DFT results

crystal	system	functional	remark	saddle-point energy with respect to the gaseous reactant [eV]
reaction Ru(CH2CHCH2)2(cod)* → Ru(CH2CHCH2)(cod)* + CH2CHCH2* on Ru(0001) precovered with 1.9 CH2CHCH2 per nm²	1.59 nm² cell, cod: 1,5-cyclooctadiene	optB88-vdW//rev-vdW-DF2	the same calculation in rev-vdW-DF2 missed its lab check on clean surfaces' barriers; the path may rise further; a lower path may have been missed; any barrier to entering the layer is left out; only an estimate, as no saddle converged	-0.83
the reaction (CH3)2NNH2* → N(CH3)2* + NH2* on Mo(110) precovered with 5.3 Br per nm²	1.12 nm² cell	RPBE//rev-vdW-DF2	the layer rearranges into a higher form than its reference, and a lower one may exist; any barrier to entering the layer is left out	0.84
decomposition of Co(CH2CHCH2)(CO)3* to Co(CH2CHCH)(CO)3* + H* over silicon-terminated CoSi2(111) with preadsorbed cobalt (6.1 atoms/nm²)	surface cell area 1.49 nm²	r²SCAN+rVV10//rev-vdW-DF2	the same calculation in rev-vdW-DF2 missed its lab check on clean surfaces' barriers; may include the slab's own magnetism; further bonds break past the saddle	-1.47
reaction CH3OH* → CH2OH* + H* on Rh(211) precovered with 1.7 hfac per nm²	1.78 nm² cell, hfac: hexafluoroacetylacetonate	RPBE//rev-vdW-DF2	the layer has a lower arrangement that the search missed; the layer rearranges into a higher form than its reference, and a lower one may exist; the search may have missed a lower arrangement of the layer; any barrier to entering the layer is left out	0.81
reaction Ir(EtCp)(chd)* → Ir(EtCp)* + chd* on Ir(111) precovered with 5.6 CO per nm²	1.61 nm² cell, chd: 1,3-cyclohexadiene	optB88-vdW//rev-vdW-DF2	the same calculation in rev-vdW-DF2 missed its lab check on clean surfaces' barriers; the barrier may be too high, as the path starts above the reactants' lowest state; any barrier to entering the layer is left out; DFT didn't follow the whole path	-0.07
splitting of Al(CH3)3* into Al(CH3)2* and CH3* on the aluminum-terminated (110) face of Al3Ta already carrying 7.2 adsorbed bromine atoms per square nanometer	surface cell area 1.4 nm²	r²SCAN+rVV10//rev-vdW-DF2	the same calculation in rev-vdW-DF2 missed its lab check on clean surfaces' barriers; the layer has a lower arrangement that the search missed; the surface itself rearranges; counts from the reactant's rearranged layer; may include a further rebuilding of the surface; any barrier to entering the layer is left out	-0.12
reaction MoH2Cp2* → MoH2(cyclo[CCHCHCHCH])(Cp)* + H* on Si-terminated tetragonal MoSi2(112) precovered with 7.3 H per nm²	surface cell area 1.65 nm²	r²SCAN+rVV10//rev-vdW-DF2	the same calculation in rev-vdW-DF2 missed its lab check on clean surfaces' barriers	-0.39
WO2Cl2* → WO2Cl* + Cl* step on Si-terminated t-WSi2(112) at a N(CH3)2 precoverage of 4.0 nm⁻²	surface cell area 1.24 nm²	r²SCAN+rVV10//rev-vdW-DF2	the same calculation in rev-vdW-DF2 missed its lab check on clean surfaces' barriers; the saddle has no imaginary mode on a rigid slab; the surface itself rearranges; the layer rearranges into a higher form than its reference, and a lower one may exist; any barrier to entering the layer is left out	-1.16
decomposition of surface-bound CH2CCH2 to surface-bound CH2CCH and hydrogen adatom on Co(0001)	-	optB88-vdW//rev-vdW-DF2	the same calculation in rev-vdW-DF2 missed its lab check; the saddle is mainly another motion than the bond's breaking	-1.34
reaction Ni(CH2CHCH2)(Cp)* → Ni(CH2CCH2)(Cp)* + H* on Ni-terminated δ-Ni2Si(100) (axes b < a < c) precovered with 2.9 N(CH3)2 per nm²	surface cell area 1.05 nm²	optB88-vdW//rev-vdW-DF2	the same calculation in rev-vdW-DF2 missed its lab check on clean surfaces' barriers; the layer rearranges into a higher form than its reference, and a lower one may exist	0.00
reaction Al(CH3CH(CH2)CH3)3* → Al(CH3CH(CH2)CH3)2* + CH3CH(CH2)CH3* on Al-terminated θ-CuAl2(001) precovered with 2.7 (Cp) per nm²	surface cell area 1.83 nm²	RPBE//rev-vdW-DF2	the barrier may be too high, as the path starts above the reactants' lowest state; a lower path, on which other bonds change too, may exist	2.78
Si2Cl6(ads) → SiCl2SiCl3(ads) + Cl(ads) over Cl-precovered (6.8 per nm²) Co/Si-terminated CoSi(100)	surface cell area 1.17 nm²	RPBE//rev-vdW-DF2	-	4.37
decomposition of Ni(CH2CHCH2)2* to Ni(CH2CHCH2)(CH2CHCH)* + H* over Al/Ni-terminated NiAl(110) in the presence of coadsorbed CH2CHCH2 (2.1 nm⁻²)	surface cell area 0.94 nm²	RPBE//rev-vdW-DF2	any barrier to entering the layer is left out	1.60
decomposition of SiHCl3* to SiHCl2* + Cl* over Ni/Si-terminated NiSi(111) in the presence of coadsorbed CH2CHCH2 (1.7 nm⁻²)	surface cell area 1.16 nm²	rev-vdW-DF2	this method missed its lab check on clean surfaces' barriers; any barrier to entering the layer is left out; the saddle is mainly another motion than the bond's breaking	-0.25
Si3H8(ads) → SiH3SiH2(ads) + SiH3(ads) on HfSi(210) (Si termination, cell axes b < c < a)	-	rev-vdW-DF2	this method missed its lab check	-2.46
reaction Si3H8* → SiH3SiH2SiH2* + H* on Si-terminated PtSi(011) (axes b < a < c) precovered with 3.8 CH3 per nm²	surface cell area 1.58 nm²	rev-vdW-DF2	this method missed its lab check on clean surfaces' barriers; any barrier to entering the layer is left out	-0.14
reaction Ru(chd)(CO)3* → Ru(cyclo[CH2CHCHCHCHCH])(CO)3* + H* on Al-terminated RuAl(100) precovered with 22.3 Ru per nm²	1.61 nm² cell, chd: 1,3-cyclohexadiene	optB88-vdW//rev-vdW-DF2	the same calculation in rev-vdW-DF2 missed its lab check on clean surfaces' barriers; the program warned about an electronic state; the layer rearranges into a higher form than its reference, and a lower one may exist; the search may have missed a lower arrangement of the layer; further bonds break past the saddle	-4.78